{"compound": "XeF2 adsorbed on bare Si(100), with buckled dimers (p(2×2))", "system": "coverage 0.85 per nm², reacted: split into Xe (unbound) and 2 × F (on Si), 2 Xe-F bonds opened", "method": "ωB97M-V//r2SCAN+rVV10", "remark": "the same calculation in r2SCAN+rVV10 missed its lab check", "reactive chemisorption energy, gas-phase reference (negative = exothermic) [eV]": -9.02}